Calculated properties

O adatom on clean wz-ZnO(101̄0), single-adatom limit; r²SCAN+rVV10; adatom–O bond length (shortest) at the lowest-barrier diffusion transition state 1.51 Å; adatom height at the transition state of the easiest hop, relative to the clean surface's outermost atom 0.53 Å; Bader charge at the saddle point of the lowest-barrier hop -0.71 e; magnitude of the adatom's Hirshfeld spin moment at the transition state of the lowest-barrier hop 0.00 μ_B